Calculated properties

compound & symmetry & method & result \\
\hline
trigonal ZnIrCsH$_{6}$ & P312 & HSE06 hybrid DFT & theoretical minimum direct energy gap 3.91 eV; theoretical electronic band gap E$_{g}$ with SOC included 3.62 eV; theoretical smallest same-k valence-to-conduction gap with SOC 3.72 eV \\
monoclinic ZnCd$_{2}$AsI$_{3}$ & Pm & HSE06 hybrid DFT & theoretical electronic band gap 1.86 eV \\